Relaxed structures from a DFT study of these cases:
- an O vacancy with added H near the interface of HfO2 on Si(001)
- an O vacancy near the interface of HfO2 on Si(001)

They can include metastable forms and reference structures, such as a clean host or a free molecule. Learned potentials proposed many of the starting structures, and made any amorphous part.

A periodic cell (H5Hf39O89Si104, charge +1), relaxed in r2SCAN:
237
Lattice="10.8885 0 0 0 10.8885 0 -0.3885 -0.5417 31.6355" pbc="T T T"
O 1.317 9.371 0.139
O 1.203 4.195 0.25
Si 7.636 8.39 0.393
Si 0.141 10.493 0.406
Si 5.351 10.713 0.409
Si 2.38 3.084 0.57
Si 10.854 5.208 0.641
Si 7.43 3.195 0.727
Si 5.819 4.994 0.721
Si 2.375 8.239 0.679
Si 1.207 1.331 1.688
Si 9.312 9.496 1.702
Si 6.519 1.35 1.827
Si 9.294 4.042 1.917
Si 3.961 4.13 1.926
Si 6.681 6.813 1.9
Si 3.914 9.52 1.867
Si 1.12 6.771 1.96
Si 7.997 0.006 3.108
Si 2.542 0.039 3.171
Si 10.708 2.626 3.152
Si 5.269 8.151 3.226
Si 10.618 8.175 3.204
Si 5.209 2.68 3.275
Si 2.571 5.471 3.266
Si 8.045 5.491 3.291
Si 9.336 1.329 4.544
Si 1.179 4.045 4.529
Si 1.147 9.549 4.518
Si 6.652 9.543 4.527
Si 3.863 1.344 4.625
Si 6.619 4.087 4.569
Si 3.897 6.834 4.619
Si 9.371 6.828 4.655
Si 5.28 -0.011 5.919
Si 10.689 -0.008 5.921
Si 7.993 2.718 5.909
Si 5.259 5.446 5.946
Si 10.749 5.428 5.93
Si 2.509 8.2 5.92
Si 7.976 8.197 5.944
Si 2.514 2.727 5.951
Si 1.149 1.365 7.288
Si 6.628 1.363 7.29
Si 3.891 4.089 7.31
Si 9.357 4.083 7.269
Si 1.193 6.807 7.307
Si 6.62 6.828 7.288
Si 3.897 9.534 7.275
Si 9.341 9.536 7.314
Si 2.54 0.016 8.618
Si 8.003 5.463 8.612
Si 5.244 8.172 8.645
Si 7.982 0.011 8.675
Si 5.266 2.725 8.658
Si 10.699 2.735 8.651
Si 2.551 5.458 8.686
Si 10.702 8.166 8.66
Si 3.875 1.364 10.008
Si 9.346 1.39 10.024
Si 1.172 4.082 10.03
Si 6.649 4.122 9.978
Si 3.925 6.816 10.045
Si 9.342 6.796 10.018
Si 1.2 9.545 9.987
Si 6.589 9.534 10.019
Si -0.14 0.034 11.344
Si 5.22 0.016 11.382
Si 2.537 2.723 11.396
Si 7.997 2.79 11.358
Si 5.301 5.438 11.385
Si 10.713 5.45 11.394
Si 7.934 8.132 11.355
Si 2.555 8.203 11.365
Si 9.335 9.539 12.586
Si 6.555 1.48 12.656
Si 3.936 4.07 12.735
Si 1.23 6.816 12.709
Si 1.19 1.371 12.795
Si 9.357 4.106 12.788
Si 6.621 6.777 12.809
Si 3.878 9.542 12.789
Si 7.972 0.091 13.818
Si 10.671 8.182 13.944
Si 2.649 5.477 14.075
Si 5.218 8.143 14.137
Si 2.547 0.031 14.199
Si 5.239 2.74 14.19
Si -0.135 2.776 14.162
Si 7.996 5.416 14.205
Si 6.663 9.653 15.175
Si 9.227 1.377 15.302
Si 9.459 6.813 15.422
Si 1.118 9.459 15.383
Si 1.303 4.167 15.484
Si 6.602 4.094 15.627
Si 3.92 6.788 15.627
Si 3.915 1.348 15.651
Si 8.108 8.396 16.434
Si 10.345 -0.244 16.503
Si 1.985 7.69 16.641
Si 0.357 5.93 16.704
Si 5.544 0.035 16.798
Si 7.676 2.348 16.8
Si 2.879 3.096 16.908
Si 5.159 5.31 17.114
O 9.195 9.539 17.187
O 6.622 1.176 17.358
O 7.021 7.741 17.409
O 4.081 4.087 17.549
O 10.666 0.447 17.975
H 8.392 2.886 17.986
H 2.155 8.148 18.038
O 5.071 9.927 18.046
O 0.087 5.434 18.23
H 2.814 0.47 18.383
O 2.308 2.705 18.406
O 5.677 5.918 18.559
Hf 5.925 8.074 19.055
Hf 9.291 10.234 19.253
Hf 1.107 1.288 19.374
O 7.695 9.095 19.484
O 3.805 7.935 19.601
O 1.522 10.114 19.692
Hf 3.57 10.074 19.668
O 8.162 0.912 19.837
O -0.242 2.804 19.759
O 8.726 6.209 19.812
O 5.798 3.544 19.888
Hf 10.232 4.822 19.934
Hf 3.924 3.071 19.959
O 4.555 1.052 20.121
O 10.117 8.742 20.269
Hf 6.968 5.071 20.369
O 3.064 4.779 20.535
O 8.554 3.827 20.626
O 6.562 7.119 20.717
O 5.394 9.582 20.692
O 10.511 0.396 20.788
Hf 6.427 0.506 20.835
O 2.177 2.036 20.986
Hf 8.465 7.833 21.149
Hf 3.173 6.756 21.156
Hf 9.264 2.042 21.322
O 0.589 5.229 21.446
Hf 0.774 9.591 21.543
O 1.465 7.667 21.65
O 2.883 10.173 21.673
O 7.57 9.922 21.928
O 7.313 1.906 22.07
O 4.107 2.958 22.22
Hf 1.825 3.757 22.325
O 4.44 7.569 22.334
O 6.603 5.044 22.351
O 9.132 6.174 22.387
O -0.159 2.792 22.551
O 5.352 0.394 22.718
Hf 3.373 0.909 22.7
O 10.04 8.587 22.744
Hf 5.691 9.001 22.809
O 3.149 5.38 22.981
Hf 0.139 6.666 23.02
O 7.44 7.922 23.219
O 9.15 0.779 23.425
O 0.846 10.465 23.422
Hf 5.043 4.356 23.464
O 2.069 2.163 23.643
Hf 8.638 9.714 23.753
Hf 6.919 1.427 24.029
O 0.91 4.976 24.036
Hf 7.797 5.975 24.012
Hf 0.204 1.443 24.105
O 3.293 -0.259 24.435
O 6.36 3.266 24.423
O 1.64 7.657 24.356
O 6.74 10.314 24.51
O 5.738 5.961 24.586
O 4.96 8.586 24.749
O 9.957 6.625 24.821
Hf 2.656 5.953 24.975
O 3.729 4.12 25.194
O 8.578 4.44 25.19
Hf 1.65 9.559 25.268
O 5.129 1.398 25.494
O 0.281 2.833 25.539
O 8.957 9.604 25.699
O 0.776 0.406 25.845
O 8.061 1.465 25.772
Hf 10.533 4.766 25.775
O 7.666 7.072 25.785
Hf 4.797 10.321 25.847
Hf 5.688 7.281 26.143
O 1.426 5.619 26.542
O 3.67 6.824 26.499
Hf 4.326 2.855 26.619
Hf 9.441 7.746 26.58
O 0.381 8.659 26.74
Hf 7.752 3.264 26.765
O 3.095 9.52 26.764
O 5.882 4.124 26.918
O 6.229 9.217 27.036
Hf 8.013 -0.143 27.291
O 9.74 3.356 27.319
Hf 0.445 1.808 27.393
O 2.441 2.688 27.45
O 9.887 5.962 27.486
O 4.484 0.434 27.884
O 9.813 0.463 27.887
O 7.067 1.689 27.972
Hf 2.312 6.653 28.132
O 6.14 6.729 28.113
O 8.896 8.864 28.205
O 1.424 0.21 28.577
O 7.811 4.312 28.701
O 3.638 5.273 28.709
Hf -0.065 9.706 28.728
O 4.731 2.946 28.834
Hf 3.144 9.947 28.779
Hf 5.844 4.88 28.885
Hf 10 4.602 29.017
O 1.674 8.471 28.997
O 0.443 2.976 29.13
O 6.95 -0.44 29.18
Hf 2.404 3.647 29.245
O 1.142 5.382 29.181
O 4.413 8.473 29.213
Hf 6.395 8.483 29.2
Hf 5.66 1.165 29.3
O 7.508 7.362 30.503
O 10.178 10.245 30.521
O 4.429 -0.036 30.611
O 2.743 2.409 30.765
O 5.381 4.899 30.798
H 7.233 2.318 30.871
O 9.737 5.119 30.907
H 2.64 7.016 31.159
O 6.085 9.024 31.553

A periodic cell (H5Hf39O89Si104, charge +3), relaxed in r2SCAN:
237
Lattice="10.8885 0 0 0 10.8885 0 -0.3885 -0.5417 31.6355" pbc="T T T"
O 1.293 9.35 0.115
O 1.208 4.157 0.221
Si 7.618 8.342 0.377
Si 0.141 10.492 0.42
Si 5.319 10.661 0.403
Si 2.394 3.058 0.551
Si 7.424 3.165 0.707
Si 5.811 4.961 0.718
Si 10.874 5.177 0.651
Si 2.352 8.218 0.663
Si 1.222 1.312 1.69
Si 9.298 9.469 1.675
Si 6.508 1.313 1.794
Si 9.296 4.008 1.898
Si 3.957 4.105 1.922
Si 6.677 6.777 1.894
Si 3.893 9.482 1.868
Si 1.125 6.744 1.962
Si 7.987 -0.026 3.086
Si 10.711 2.601 3.143
Si 2.541 0.013 3.173
Si 5.266 8.118 3.217
Si 10.608 8.15 3.186
Si 5.206 2.645 3.256
Si 2.575 5.445 3.266
Si 8.048 5.456 3.277
Si 9.333 1.297 4.523
Si 1.178 4.019 4.523
Si 6.619 4.052 4.549
Si 1.14 9.521 4.505
Si 6.649 9.515 4.514
Si 3.867 1.315 4.616
Si 3.9 6.804 4.617
Si 9.371 6.8 4.639
Si 5.282 -0.038 5.908
Si 10.686 -0.035 5.905
Si 2.519 2.699 5.94
Si 7.994 2.689 5.891
Si 5.266 5.412 5.932
Si 10.75 5.406 5.919
Si 2.507 8.175 5.907
Si 7.978 8.169 5.928
Si 1.15 1.335 7.271
Si 6.631 1.337 7.275
Si 3.897 4.06 7.299
Si 9.357 4.056 7.25
Si 1.196 6.784 7.294
Si 6.626 6.795 7.273
Si 3.897 9.509 7.26
Si 9.344 9.508 7.299
Si 2.539 -0.012 8.607
Si 5.272 2.697 8.647
Si 10.705 2.714 8.628
Si 8.009 5.434 8.601
Si 5.249 8.144 8.62
Si 10.708 8.143 8.65
Si 7.987 -0.015 8.654
Si 2.557 5.434 8.668
Si 3.874 1.338 9.992
Si 9.355 1.366 9.994
Si 1.174 4.064 10.009
Si 6.656 4.093 9.97
Si 3.934 6.793 10.021
Si 9.353 6.767 10.005
Si 1.206 9.515 9.985
Si 6.597 9.503 9.992
Si 5.226 -0.02 11.349
Si 10.746 0.017 11.325
Si 8.024 2.765 11.34
Si 7.942 8.105 11.331
Si 2.534 2.707 11.373
Si 5.305 5.42 11.366
Si 10.729 5.431 11.388
Si 2.57 8.166 11.357
Si 6.571 1.441 12.605
Si 9.339 9.512 12.564
Si 3.925 4.065 12.71
Si 1.252 6.786 12.721
Si 1.177 1.367 12.77
Si 9.378 4.087 12.782
Si 6.632 6.753 12.789
Si 3.897 9.508 12.771
Si 7.96 0.048 13.794
Si 10.694 8.179 13.926
Si 2.546 0.016 14.133
Si 5.268 2.73 14.1
Si 2.656 5.434 14.119
Si 5.232 8.103 14.134
Si -0.118 2.77 14.179
Si 8.014 5.404 14.185
Si 6.685 9.596 15.186
Si 9.214 1.346 15.256
Si 9.502 6.79 15.395
Si 1.146 9.471 15.363
Si 3.941 1.348 15.521
Si 1.335 4.119 15.576
Si 6.598 4.056 15.568
Si 3.956 6.755 15.658
Si 8.198 8.388 16.427
Si 10.377 -0.212 16.476
Si 2.018 7.704 16.622
Si 5.473 0.007 16.709
Si 7.649 2.308 16.737
Si 0.381 5.939 16.727
Si 2.979 2.996 16.932
Si 5.204 5.231 17.118
O 9.265 9.539 17.181
O 6.524 1.175 17.339
O 7.202 7.75 17.516
O 4.113 4.036 17.664
O 10.613 0.564 17.938
H 8.318 2.837 17.954
H 2.164 8.244 18.01
O 4.819 9.968 17.971
O 0.048 5.54 18.274
O 2.503 2.327 18.385
O 5.889 5.777 18.526
H 5.633 1.693 18.756
Hf 5.995 8.141 19.005
Hf 9.259 10.339 19.188
O 7.424 9.584 19.348
Hf 0.976 1.425 19.408
O 3.859 7.676 19.516
O 1.555 10.282 19.456
Hf 3.45 9.623 19.567
O 5.254 1.714 19.666
O 8.218 1.056 19.806
O 10.632 2.93 19.826
O 8.697 6.341 19.921
Hf 10.158 4.935 19.951
Hf 3.787 3.184 20.21
O 10.01 8.841 20.249
Hf 6.914 5.277 20.424
O 8.398 3.874 20.482
O 2.408 4.581 20.504
O 5.227 9.624 20.541
O 6.605 7.329 20.724
Hf 6.539 0.335 20.766
O 10.499 0.463 20.767
O 4.912 4.821 20.85
O 2.225 1.908 20.962
Hf 3.188 6.527 21.142
Hf 9.166 2.118 21.322
Hf 8.516 7.897 21.319
O 1.51 7.68 21.526
Hf 0.775 9.634 21.468
O 2.87 10.109 21.497
O 0.334 5.321 21.579
O 7.579 9.845 21.892
O 7.273 1.835 22.042
O 4.092 2.819 22.209
O 4.416 7.512 22.27
Hf 1.599 3.801 22.366
O 6.869 5.13 22.429
O 5.237 0.309 22.535
O 9.138 6.357 22.488
O -0.273 2.845 22.576
Hf 3.224 0.801 22.743
O 10.108 8.725 22.791
Hf 5.613 8.964 22.846
O 3.058 5.362 22.907
Hf 0.18 6.768 23.081
O 1.038 -0.275 23.239
Hf 5.069 4.491 23.195
O 7.411 7.971 23.309
O 9.147 0.753 23.422
O 2.003 2.209 23.612
Hf 8.564 9.745 23.841
Hf 6.824 1.475 24.042
Hf 0.168 1.441 24.099
O 0.894 5.008 24.063
Hf 7.84 5.985 24.101
O 6.189 3.287 24.231
O 1.674 7.685 24.326
O 3.314 -0.299 24.448
O 6.652 10.34 24.435
O 5.734 5.974 24.543
O 4.937 8.567 24.744
O 9.97 6.645 24.874
Hf 2.679 5.936 24.996
O 3.734 4.175 25.09
O 8.579 4.41 25.229
Hf 1.664 9.533 25.311
O 5.102 1.393 25.49
O 0.276 2.832 25.527
O 0.731 0.374 25.772
O 7.962 1.481 25.761
Hf 10.548 4.773 25.814
O 8.881 9.6 25.755
O 7.676 7.05 25.868
Hf 4.799 10.309 25.897
Hf 5.693 7.253 26.148
Hf 4.349 2.941 26.51
O 3.682 6.832 26.495
O 1.459 5.638 26.556
Hf 9.449 7.74 26.647
O 0.371 8.676 26.709
O 3.075 9.51 26.769
Hf 7.815 3.248 26.869
O 5.955 4.115 26.883
O 6.206 9.184 27.028
O 9.806 3.365 27.347
Hf 8.022 -0.162 27.382
Hf 0.49 1.806 27.383
O 2.491 2.683 27.386
O 9.921 5.961 27.527
O 4.516 0.348 27.905
O 9.833 0.486 27.875
O 7.126 1.662 28.053
O 6.135 6.7 28.115
Hf 2.401 6.674 28.183
O 8.936 8.89 28.251
O 1.449 0.217 28.539
O 7.85 4.29 28.735
O 3.705 5.237 28.657
O 4.755 2.916 28.78
Hf -0.059 9.73 28.771
Hf 3.136 9.94 28.826
Hf 5.877 4.849 28.899
O 1.635 8.482 28.997
O 0.524 2.956 29.111
Hf 10.103 4.601 29.058
O 4.291 8.327 29.139
Hf 2.488 3.613 29.217
O 1.224 5.366 29.191
Hf 6.296 8.432 29.233
O 6.914 10.387 29.193
Hf 5.655 1.145 29.32
O 7.459 7.313 30.474
O 10.199 10.311 30.536
O 4.388 -0.132 30.568
H 7.206 2.295 30.842
O 2.787 2.384 30.751
O 5.361 4.862 30.787
O 9.774 5.13 30.916
H 2.619 7.006 31.134
O 6.027 8.952 31.514

A periodic cell (H5Hf39O89Si104, net moment 1 μB), relaxed in r2SCAN:
237
Lattice="10.8885 0 0 0 10.8885 0 -0.3885 -0.5417 31.6355" pbc="T T T"
O 1.324 9.343 0.148
O 1.201 4.149 0.252
Si 7.631 8.368 0.375
Si 0.159 10.477 0.406
Si 5.346 10.693 0.421
Si 2.407 3.066 0.544
Si 7.44 3.169 0.728
Si 5.826 4.967 0.72
Si 10.874 5.181 0.652
Si 2.384 8.213 0.689
Si 1.236 1.308 1.683
Si 9.319 9.469 1.688
Si 6.529 1.324 1.831
Si 9.306 4.015 1.919
Si 3.974 4.101 1.928
Si 6.694 6.786 1.895
Si 3.922 9.491 1.883
Si 1.138 6.739 1.974
Si 8.008 -0.028 3.109
Si 2.551 0.01 3.183
Si 10.726 2.597 3.151
Si 5.283 8.117 3.232
Si 10.624 8.146 3.203
Si 5.217 2.649 3.282
Si 2.587 5.436 3.279
Si 8.054 5.462 3.294
Si 9.353 1.294 4.545
Si 1.192 4.009 4.54
Si 1.155 9.516 4.526
Si 6.666 9.509 4.535
Si 3.876 1.31 4.635
Si 6.63 4.054 4.577
Si 3.914 6.798 4.632
Si 9.383 6.796 4.66
Si 5.293 -0.047 5.929
Si 10.699 -0.044 5.932
Si 8.008 2.682 5.914
Si 10.761 5.394 5.938
Si 2.52 8.163 5.929
Si 2.528 2.688 5.965
Si 5.274 5.408 5.96
Si 7.99 8.162 5.954
Si 1.164 1.322 7.303
Si 6.644 1.324 7.3
Si 3.906 4.049 7.326
Si 9.372 4.044 7.279
Si 1.207 6.769 7.32
Si 6.638 6.788 7.302
Si 3.912 9.495 7.286
Si 9.355 9.497 7.328
Si 2.552 -0.031 8.634
Si 8.021 5.424 8.627
Si 7.994 -0.03 8.685
Si 5.281 2.682 8.67
Si 10.715 2.696 8.66
Si 2.563 5.416 8.698
Si 5.259 8.13 8.654
Si 10.717 8.124 8.676
Si 3.888 1.318 10.02
Si 9.365 1.347 10.028
Si 1.185 4.042 10.047
Si 6.664 4.081 9.99
Si 9.363 6.751 10.041
Si 1.217 9.493 10.011
Si 6.605 9.488 10.032
Si 3.941 6.774 10.053
Si -0.13 -0.011 11.348
Si 5.23 -0.037 11.383
Si 2.547 2.675 11.403
Si 8.024 2.749 11.355
Si 5.312 5.396 11.389
Si 10.736 5.408 11.418
Si 2.569 8.139 11.383
Si 7.953 8.088 11.366
Si 6.58 1.428 12.628
Si 9.358 9.491 12.599
Si 3.945 4.027 12.736
Si 1.196 1.324 12.803
Si 9.38 4.057 12.804
Si 1.264 6.749 12.755
Si 6.636 6.728 12.815
Si 3.891 9.485 12.798
Si 7.987 0.047 13.791
Si 10.702 8.142 13.937
Si 5.279 2.694 14.122
Si 2.664 5.392 14.116
Si 5.231 8.084 14.14
Si 2.546 -0.028 14.185
Si -0.115 2.726 14.182
Si 8.012 5.371 14.2
Si 6.683 9.608 15.149
Si 9.229 1.32 15.291
Si 9.496 6.766 15.396
Si 1.121 9.419 15.408
Si 3.97 1.308 15.557
Si 6.607 4.017 15.591
Si 1.325 4.081 15.56
Si 3.944 6.721 15.643
Si 8.141 8.349 16.381
Si 10.334 10.605 16.512
Si 1.996 7.627 16.63
Si 5.554 0.004 16.729
Si 0.355 5.883 16.71
Si 7.68 2.289 16.771
Si 2.958 2.961 16.908
Si 5.173 5.202 17.078
O 9.195 9.487 17.193
O 7.027 7.641 17.308
O 6.628 1.116 17.353
O 4.058 4.035 17.603
O 10.61 0.433 17.992
H 8.382 2.837 17.963
H 2.179 8.101 18.025
O 4.977 9.941 17.981
O -0.017 5.449 18.236
O 2.502 2.307 18.374
O 5.788 5.743 18.518
Hf 6.012 7.976 18.97
Hf 9.24 10.217 19.261
Hf 0.999 1.384 19.411
O 7.707 8.989 19.401
O 1.68 10.293 19.516
O 3.915 7.851 19.555
Hf 3.652 9.85 19.661
O 10.613 2.849 19.783
O 8.103 0.881 19.875
Hf 10.117 4.866 19.948
O 8.568 6.152 19.867
H 4.312 1.008 19.986
O 5.874 2.882 20.032
Hf 3.85 3.203 20.173
O 10.099 8.756 20.311
Hf 6.821 4.962 20.402
O 2.45 4.6 20.484
O 8.477 3.75 20.573
O 5.451 9.798 20.593
O 6.502 7.126 20.708
O 10.509 0.389 20.754
Hf 6.277 0.911 20.758
O 2.136 1.959 21.017
O 4.802 5.037 20.998
Hf 3.322 6.608 21.148
Hf 8.358 7.856 21.167
Hf 9.229 2.013 21.346
O 0.329 5.289 21.547
Hf 0.85 9.6 21.472
O 1.526 7.665 21.567
O 2.964 10.105 21.59
O 7.582 9.912 21.886
O 7.335 1.935 22.161
O 3.994 2.912 22.225
Hf 1.651 3.823 22.304
O 4.426 7.687 22.298
O 6.895 4.969 22.449
O 9.135 6.378 22.424
O -0.228 2.83 22.546
O 5.23 0.518 22.613
Hf 3.185 0.878 22.751
Hf 5.679 9.151 22.755
O 3.04 5.452 22.928
O 10.194 8.763 22.861
Hf 0.16 6.781 23.002
O 1.092 -0.218 23.236
Hf 5.022 4.532 23.201
O 7.397 7.975 23.227
O 9.224 0.762 23.385
O 2.017 2.272 23.673
Hf 8.608 9.756 23.714
Hf 7.833 6.014 24.01
Hf 0.193 1.482 24.092
Hf 6.798 1.503 24.085
O 0.872 5.045 24.055
O 6.018 3.264 24.341
O 1.651 7.735 24.339
O 6.65 10.373 24.417
O 3.313 -0.243 24.482
O 5.728 6.001 24.498
O 4.963 8.603 24.747
O 9.946 6.664 24.838
Hf 2.629 5.996 24.961
O 3.676 4.239 25.09
O 8.549 4.432 25.209
Hf 1.666 9.578 25.276
O 0.248 2.868 25.536
O 5.131 1.368 25.587
O 8.848 9.627 25.699
O 0.731 0.408 25.784
O 7.998 1.523 25.756
Hf 10.52 4.816 25.774
O 7.657 7.061 25.821
Hf 4.79 10.295 25.897
Hf 5.682 7.271 26.091
Hf 4.369 2.999 26.438
O 3.671 6.843 26.488
O 1.42 5.675 26.55
Hf 9.417 7.783 26.571
O 0.35 8.722 26.713
O 3.058 9.507 26.781
Hf 7.805 3.292 26.854
O 5.946 4.183 26.887
O 6.227 9.206 27.042
Hf 8.014 -0.135 27.321
Hf 0.482 1.836 27.365
O 2.503 2.704 27.356
O 9.784 3.398 27.354
O 9.894 6.005 27.508
O 4.502 0.333 27.94
O 9.824 0.507 27.861
O 7.104 1.698 28.019
Hf 2.362 6.685 28.136
O 6.129 6.735 28.101
O 8.909 8.911 28.211
O 1.439 0.232 28.543
O 7.833 4.327 28.738
O 3.688 5.283 28.672
Hf -0.066 9.734 28.704
O 4.742 2.951 28.763
Hf 3.128 9.946 28.822
Hf 5.865 4.893 28.884
Hf 10.098 4.64 29.028
O 1.636 8.479 28.992
O 0.529 2.985 29.095
O 6.932 -0.451 29.188
Hf 2.502 3.629 29.177
O 1.211 5.382 29.181
O 4.347 8.406 29.2
Hf 6.34 8.473 29.19
Hf 5.646 1.168 29.291
O 7.476 7.346 30.477
O 10.216 10.254 30.519
O 4.412 -0.066 30.621
O 2.784 2.42 30.74
O 5.367 4.863 30.793
H 7.243 2.29 30.875
O 9.779 5.124 30.915
H 2.648 6.997 31.164
O 6.066 8.997 31.548

A periodic cell (H5Hf39O89Si104, charge +3), relaxed in r2SCAN:
237
Lattice="10.8885 0 0 0 10.8885 0 -0.3885 -0.5417 31.6355" pbc="T T T"
O 1.28 9.333 0.118
O 1.213 4.162 0.227
Si 7.611 8.338 0.364
Si 0.136 10.478 0.431
Si 5.316 10.673 0.396
Si 2.394 3.053 0.546
Si 7.423 3.159 0.7
Si 5.806 4.955 0.712
Si 10.876 5.173 0.67
Si 2.35 8.208 0.658
Si 1.226 1.3 1.688
Si 9.295 9.449 1.677
Si 6.515 1.305 1.794
Si 9.297 3.989 1.9
Si 3.961 4.086 1.923
Si 6.68 6.765 1.888
Si 3.897 9.47 1.857
Si 1.136 6.733 1.973
Si 7.987 -0.046 3.089
Si 10.712 2.579 3.145
Si 2.544 -0.006 3.17
Si 5.266 8.101 3.211
Si 10.61 8.131 3.191
Si 5.211 2.626 3.257
Si 2.58 5.422 3.272
Si 8.049 5.439 3.274
Si 9.34 1.269 4.526
Si 1.184 3.991 4.525
Si 6.626 4.028 4.55
Si 1.148 9.498 4.506
Si 6.652 9.488 4.515
Si 3.876 1.288 4.615
Si 3.91 6.779 4.618
Si 9.377 6.772 4.641
Si 5.286 -0.07 5.911
Si 10.693 -0.065 5.91
Si 2.526 2.665 5.94
Si 8 2.659 5.891
Si 5.273 5.382 5.934
Si 10.754 5.374 5.922
Si 2.514 8.144 5.908
Si 7.982 8.137 5.93
Si 1.165 1.298 7.275
Si 6.641 1.3 7.276
Si 3.906 4.022 7.298
Si 9.366 4.018 7.254
Si 1.206 6.747 7.296
Si 6.638 6.755 7.278
Si 3.907 9.472 7.265
Si 9.354 9.47 7.301
Si 2.547 -0.057 8.616
Si 5.28 2.655 8.647
Si 10.718 2.673 8.629
Si 8.019 5.391 8.61
Si 5.259 8.099 8.623
Si 7.995 -0.056 8.657
Si 2.566 5.392 8.668
Si 10.716 8.101 8.653
Si 3.891 1.288 9.996
Si 9.375 1.318 9.992
Si 1.187 4.02 10.013
Si 6.664 4.043 9.975
Si 3.945 6.744 10.024
Si 9.369 6.721 10.014
Si 6.614 9.448 9.994
Si 1.216 9.465 9.995
Si 5.238 -0.086 11.348
Si -0.137 -0.039 11.335
Si 8.041 2.71 11.333
Si 7.959 8.054 11.345
Si 2.545 2.654 11.371
Si -0.141 5.386 11.399
Si 5.316 5.372 11.371
Si 2.578 8.108 11.367
Si 6.616 1.35 12.587
Si 9.358 9.452 12.592
Si 3.936 4.009 12.706
Si 1.197 1.305 12.768
Si 9.388 4.038 12.774
Si 1.268 6.734 12.751
Si 6.647 6.699 12.798
Si 3.913 9.437 12.778
Si 7.971 -0.035 13.836
Si 5.311 2.652 14.036
Si 10.714 8.132 13.969
Si 2.554 -0.061 14.134
Si 2.683 5.375 14.144
Si -0.124 2.699 14.155
Si 8.033 5.351 14.191
Si 5.248 8.037 14.154
Si 6.67 9.531 15.239
Si 9.239 1.286 15.27
Si 4.008 1.268 15.45
Si 9.497 6.752 15.43
Si 1.171 9.416 15.425
Si 6.623 3.946 15.513
Si 1.281 4.069 15.555
Si 3.999 6.683 15.698
Si 10.397 -0.247 16.529
Si 8.191 8.34 16.499
Si 7.662 2.236 16.741
Si 3.006 2.95 16.729
Si 0.391 5.905 16.745
Si 2.061 7.639 16.672
Si 5.477 -0.045 16.79
Si 5.254 5.066 17.084
O 9.258 9.522 17.228
O 6.601 1.073 17.314
O 4.049 3.959 17.562
O 7.226 7.701 17.632
H 8.333 2.82 17.93
O 10.6 0.571 17.987
O 4.775 9.903 18.001
H 2.177 8.145 18.08
O 2.594 2.033 18.199
H 3.302 1.363 18.291
O 0.058 5.52 18.297
O 6.043 5.373 18.491
Hf 5.947 8.334 18.979
Hf 9.175 10.428 19.195
O 7.292 9.824 19.268
O 4.066 7.494 19.449
Hf 0.942 1.46 19.5
O 1.615 10.402 19.501
O 5.024 1.603 19.791
O 8.228 1.167 19.861
O -0.219 3.019 19.879
O 8.757 6.406 19.927
Hf 3.243 9.342 19.934
Hf 10.223 5.027 20.019
O 9.95 8.946 20.25
Hf 3.954 3.179 20.331
Hf 6.945 5.353 20.364
O 8.447 3.976 20.534
O 2.426 4.531 20.468
O 5.139 9.651 20.627
Hf 6.412 0.471 20.682
O 6.638 7.404 20.663
O 10.522 0.54 20.828
O 4.925 4.901 20.891
O 1.869 8.022 20.93
O 2.255 2.004 20.971
Hf 3.255 6.446 21.049
Hf 8.525 7.907 21.342
Hf 9.097 2.215 21.377
Hf 0.685 9.725 21.514
O 0.519 5.596 21.564
O 2.752 10.245 21.707
O 7.566 9.872 21.848
O 7.175 1.96 22.011
O 4.399 7.55 22.222
O 4.138 2.886 22.321
Hf 1.607 3.852 22.34
O 6.849 5.198 22.427
O 9.126 6.304 22.502
O 5.264 0.352 22.598
O 10.599 2.974 22.59
O 10.116 8.674 22.735
Hf 3.296 0.917 22.8
Hf 5.639 8.986 22.777
O 3.064 5.387 22.907
Hf 5.094 4.568 23.236
Hf 0.104 6.77 23.214
O 7.446 8.003 23.31
O 0.788 -0.323 23.389
O 9.068 0.891 23.381
O 1.954 2.243 23.595
Hf 8.546 9.833 23.806
Hf 6.791 1.536 24.006
Hf 0.123 1.518 24.119
O 0.885 5.034 24.092
Hf 7.803 6.004 24.107
O 1.65 7.747 24.228
O 6.249 3.38 24.284
O 6.702 10.392 24.431
O 3.22 -0.199 24.479
O 5.693 6.058 24.551
O 4.923 8.666 24.704
O 9.929 6.659 24.913
Hf 2.681 5.977 24.984
O 3.716 4.224 25.132
O 8.582 4.455 25.247
Hf 1.583 9.611 25.298
O 5.059 1.455 25.439
O 0.267 2.885 25.561
O 8.893 9.639 25.721
O 0.702 0.458 25.815
O 7.943 1.519 25.76
Hf 10.536 4.805 25.861
O 7.643 7.093 25.872
Hf 4.742 10.373 25.872
Hf 5.665 7.353 26.143
Hf 4.322 2.971 26.544
O 1.443 5.72 26.544
O 3.66 6.908 26.476
Hf 9.397 7.79 26.667
O 0.337 8.705 26.7
O 3.037 9.573 26.759
Hf 7.78 3.293 26.855
O 5.924 4.158 26.895
O 6.177 9.263 27.006
Hf 7.984 -0.101 27.348
Hf 0.457 1.853 27.419
O 2.457 2.742 27.413
O 9.772 3.403 27.37
O 9.899 6.011 27.547
O 4.477 0.43 27.887
O 9.793 0.526 27.89
O 7.086 1.712 28.04
O 6.107 6.764 28.101
Hf 2.375 6.727 28.174
O 8.887 8.937 28.248
O 1.411 0.264 28.563
O 7.823 4.344 28.734
O 3.679 5.293 28.653
O 4.731 2.971 28.787
Hf -0.09 9.773 28.774
Hf 3.111 9.989 28.808
Hf 5.855 4.911 28.896
O 1.613 8.533 28.989
O 0.493 3.013 29.141
Hf 10.062 4.647 29.079
O 4.278 8.389 29.127
O 6.886 -0.446 29.177
Hf 2.461 3.671 29.238
O 1.194 5.42 29.184
Hf 6.286 8.485 29.235
Hf 5.626 1.195 29.321
O 7.439 7.322 30.454
O 4.386 -0.101 30.568
O 10.182 10.306 30.55
O 2.776 2.4 30.738
H 7.205 2.286 30.834
O 5.336 4.876 30.787
O 9.764 5.148 30.946
H 2.607 7 31.121
O 6.027 8.964 31.501
